Simulation summary

formula & space group & system & functional & remark & heat of formation [eV/atom] & measured \\
\hline
Ba$_{3}$In$_{2}$Ge$_{4}$ & C2/m, no. 12 & - & PBEsol+D3 & doubtful: it includes the strain energy of another functional's geometry & -0.55 & - \\
CsInBr$_{3}$ & Fm-3m, no. 225 & - & DFT-LDA & doubtful: it includes the strain energy of another functional's geometry & -1.53 & - \\
OsGe & P2$_{1}$3, no. 198 & - & r2SCAN meta-GGA & - & 0.10 & - \\
hexagonal YH$_{3}$O$_{3}$ & - & - & MACE-MPA-0 (machine-learned potential) & - & -2.10 & formation enthalpy = -339.5 kcal/mol (298 K) \\
potassium iododichloride (KICl$_{2}$) & P6$_{3}$/mmc, no. 194 & - & r2SCAN meta-GGA & - & -1.28 & - \\
Ag$_{3}$InP$_{2}$O$_{8}$ & C2/m, no. 12 & - & GAM & doubtful: it includes the strain energy of another functional's geometry & -1.44 & - \\
FeCoGa & I4mm & - & BEEF-vdW & doubtful: it includes the strain energy of another functional's geometry & -0.09 & - \\
InGaB$_{3}$Sb$_{5}$ & Cm, no. 8 & - & r2SCAN meta-GGA & - & 0.25 & - \\
In$_{5}$BAs$_{6}$ & Pm, no. 6 & - & PET-OMAD-S (machine-learned potential) & - & -0.03 & - \\
Mg2CdHgSe4 & Cm & - & N12 & - & -0.69 & - \\
BeZn$_{7}$Te$_{8}$ & Amm2, no. 38 & - & AM05 & doubtful: it includes the strain energy of another functional's geometry & -0.39 & - \\
ordered AlP$_{0.6}$As$_{0.2}$Sb$_{0.2}$ & R3m, no. 160 & - & MACE-MPA-0 (machine-learned potential) & - & -0.46 & - \\
MgGeAs2 & I-42d & - & LAK & doubtful: it includes the strain energy of another functional's geometry & -0.34 & - \\
Sc2Si3Ge3 & C2/m & - & HSE06 hybrid DFT & - & -0.36 & - \\
Ti3Si2Ge4 & C2 & - & DFT-LDA & doubtful: it includes the strain energy of another functional's geometry & -0.54 & - \\
Ca3SbBr3 & Pm-3m & - & DFT-LDA & - & -1.94 & - \\
ordered Mo$_{0.75}$W$_{0.25}$O$_{3}$ & Cm, no. 8 & - & r2SCAN+rVV10 & - & -2.15 & - \\
In6AlGa3P10 & C2 & - & HSE06 hybrid DFT & - & -0.40 & - \\
CaCuBi & P-62m & - & PET-MAD-S 1.6 (machine-learned potential) & - & -0.51 & - \\
MnFe$_{4}$PtNi$_{2}$ & Cm, no. 8 & - & DFT (PBEsol) & - & 0.04 & - \\
ordered Cd$_{0.75}$Zn$_{0.25}$S$_{0.25}$Te$_{0.5}$Se$_{0.25}$ & Pm, no. 6 & - & r2SCAN meta-GGA & - & -0.61 & - \\
BaZnSn$_{2}$ & Cmcm, no. 63 & - & r2SCAN+SOC & doubtful: it includes the strain energy of another functional's geometry & -0.54 & - \\
ordered GaTe$_{0.25}$Se$_{0.75}$ & P6$_{3}$mc, no. 186 & - & LAK & doubtful: it includes the strain energy of another functional's geometry & -0.60 & - \\
LiCdI$_{3}$ & C2/m, no. 12 & ultrathin sheet, 1 layer & r2SCAN+D3(BJ) & - & -1.13 & - \\
MgCu2Zn4 & R-3m & - & MACE-MPA-0 (machine-learned potential) & - & -0.07 & - \\
barium iridium trioxide (BaIrO$_{3}$) & P6$_{3}$mc, no. 186 & - & MACE-MPA-0 (machine-learned potential) & - & -1.75 & - \\
CuRhCo12Pd2 & Imm2 & - & BEEF-vdW & doubtful: it includes the strain energy of another functional's geometry & 0.08 & - \\
In2GaPAs2 & Pm & - & r2SCAN meta-GGA & - & -0.39 & - \\
V$_{2}$Co$_{2}$Au & P4/mbm, no. 127 & - & DFT (PBEsol) & - & -0.14 & - \\
La$_{2}$Pt$_{2}$Mg & P4/mbm, no. 127 & - & HSE06 hybrid DFT & doubtful: it includes the strain energy of another functional's geometry & -1.08 & - \\
Na$_{3}$CuHg$_{2}$Ge$_{2}$S$_{8}$ & C2, no. 5 & - & HSE06 hybrid DFT & - & -0.61 & - \\
MgHgZn2Se2S2 & Cm & - & DFT (PBEsol) & - & -0.73 & - \\